HSE06 on r2SCAN geometries gives a Zn atom (bonded to 4 O; 2.51 Å from the defect) at interstitial H (charge -1; as a hydroxyl; nearest metals Zn at 2.4 Å, Zn at 2.5 Å, Ga at 2.6 Å, Zn at 2.7 Å and Ga at 2.9 Å) in Ga-Zn-O in the amorphous phase (Ga:Zn at. ratio 1:1) (remark: such values missed their lab check; a learned potential made the glass; metals trap two of the electrons) a ⁶⁷Zn quadrupole coupling C_Q (eQV_zz/h) of 25.0 MHz. DFT-r2SCAN gives a Zn atom (bonded to 4 O; 2.53 Å from the defect) at an O vacancy holding two H (charge +2; as one H on metal and a hydroxyl; the missing O was bonded to 1 Ga and 3 Zn; nearest metals Ga at 1.6 Å, Zn at 2.1 Å, Zn at 2.1 Å, Zn at 2.6 Å and In at 3.4 Å) in amorphous 1:3:6 indium-gallium-zinc oxide (remark: such values missed their lab check; a learned potential made the glass) a ⁶⁷Zn quadrupole coupling C_Q (eQV_zz/h) of -28.0 MHz and an electric field gradient asymmetry parameter of 0.27. LAK on r2SCAN geometries predicts that a Zn atom (bonded to 4 O; 3.62 Å from the defect) at an O vacancy holding one H (charge +1; as H on metal; the missing O was bonded to 3 In and 1 Zn; nearest metals In at 2.1 Å, In at 2.2 Å, Zn at 2.6 Å, In at 2.7 Å and Zn at 2.9 Å) in amorphous In-Ga-Zn oxide (In:Ga:Zn = 3:1:1) (remark: such values missed their lab check; a learned potential made the glass) has a ⁶⁷Zn quadrupole coupling C_Q (eQV_zz/h) of 15.0 MHz. LAK on r2SCAN geometries gives a Zn atom (bonded to 4 O; 3.81 Å from the defect) at interstitial H (charge -1; as a hydroxyl; nearest metals Zn at 2.3 Å, Zn at 2.6 Å, In at 2.7 Å, In at 2.9 Å and In at 2.9 Å) in amorphous 5:1:6 indium-gallium-zinc oxide (remark: such values missed their lab check; a learned potential made the glass; it may ionize in a larger cell; metals trap two of the electrons, and in HSE06 such forms are almost never as stable as charge +1; includes a lasting rearrangement of the glass) a ⁶⁷Zn quadrupole coupling C_Q (eQV_zz/h) of 16.9 MHz. HSE06 on r2SCAN geometries predicts that a Zn atom (bonded to 4 O; 3.90 Å from the defect) at interstitial H (charge +1; as a hydroxyl; nearest metals Zn at 2.3 Å, Zn at 2.5 Å, Zn at 2.5 Å, Zn at 2.6 Å and Zn at 2.7 Å) in Ga-Zn-O in the amorphous phase (Ga:Zn at. ratio 1:5) (remark: such values missed their lab check; a learned potential made the glass) has a ⁶⁷Zn quadrupole coupling C_Q (eQV_zz/h) of 23.6 MHz. HSE06 on r2SCAN geometries predicts that a Zn atom (bonded to 4 O at 1.93 to 2.20 Å) in amorphous 3:2:1 indium-gallium-zinc oxide (non-defective cell, melt-quench realization 5) (remark: such values missed their lab check; a learned potential made the glass) has a ⁶⁷Zn quadrupole coupling C_Q (eQV_zz/h) of -27.3 MHz. LAK on r2SCAN geometries gives a Zn atom (bonded to 5 O; 2.32 Å from the defect) at interstitial H (charge -1; as a hydroxyl; nearest metals In at 2.2 Å, Zn at 2.3 Å, Zn at 2.3 Å, Zn at 2.5 Å and Zn at 2.8 Å) in In-Zn-O in the amorphous phase (In:Zn at. ratio 1:1) (remark: such values missed their lab check; a learned potential made the glass; it may ionize in a larger cell; metals trap two of the electrons, and in HSE06 such forms are almost never as stable as charge +1) a ⁶⁷Zn quadrupole coupling C_Q (eQV_zz/h) of 17.2 MHz. LAK on r2SCAN geometries gives a Zn atom (with a share of the trapped electrons; neighbours O at 2.00, 2.03 and 2.06 Å; nearest metal Zn at 2.53 Å; 1.88 Å from the defect) at an O vacancy holding one H (charge -1; as H on metal; the missing O was bonded to 4 Zn; nearest metals Zn at 1.7 Å, Zn at 1.8 Å, Zn at 1.9 Å, Zn at 2.1 Å and Zn at 3.2 Å) in In-Zn-O in the amorphous phase (In:Zn at. ratio 1:5) (remark: such values missed their lab check; a learned potential made the glass; it may ionize in a larger cell; metals trap two of the electrons, and in HSE06 such forms are almost never as stable as charge +1) a ⁶⁷Zn quadrupole coupling C_Q (eQV_zz/h) of -12.8 MHz and an electric field gradient asymmetry parameter of 0.22. LAK on r2SCAN geometries gives a Zn atom (bonded to 5 O; 3.17 Å from the defect) at interstitial H (charge -1; as H on metal; nearest metals In at 1.8 Å, Ga at 1.9 Å, Zn at 2.5 Å, Zn at 3.2 Å and In at 3.3 Å) in amorphous 2:1:3 indium-gallium-zinc oxide (remark: such values missed their lab check; a learned potential made the glass; usually not the lowest form at this charge; includes a lasting rearrangement of the glass) a ⁶⁷Zn quadrupole coupling C_Q (eQV_zz/h) of -25.4 MHz. LAK on r2SCAN geometries predicts that a Zn atom (bonded to 4 O; 2.29 Å from the defect) at an O vacancy (charge +2; the missing O was bonded to 2 In and 2 Zn; nearest metals Zn at 2.3 Å, In at 2.4 Å, In at 2.4 Å, Zn at 2.7 Å and In at 3.8 Å) in amorphous In-Zn oxide (In:Zn = 5:1) (remark: such values missed their lab check; a learned potential made the glass) has a ⁶⁷Zn quadrupole coupling C_Q (eQV_zz/h) of 39.5 MHz. HSE06 on r2SCAN geometries gives a Zn atom (bonded to 5 O at 1.98 to 2.19 Å) in In-Zn-O in the amorphous phase (In:Zn at. ratio 1:2) (non-defective cell, melt-quench realization 3) (remark: such values missed their lab check; a learned potential made the glass) a ⁶⁷Zn quadrupole coupling C_Q (eQV_zz/h) of -7.1 MHz. HSE06 on r2SCAN geometries gives a Zn atom (bonded to 4 O; 3.48 Å from the defect) at an O vacancy (charge +2; the missing O was bonded to 2 Ga and 2 Zn; nearest metals Zn at 2.1 Å, Ga at 2.2 Å, Ga at 2.5 Å, Zn at 2.6 Å and Zn at 3.1 Å) in Ga-Zn-O in the amorphous phase (Ga:Zn at. ratio 1:2) (remark: such values missed their lab check; a learned potential made the glass; includes a lasting rearrangement of the glass) a ⁶⁷Zn quadrupole coupling C_Q (eQV_zz/h) of 32.4 MHz.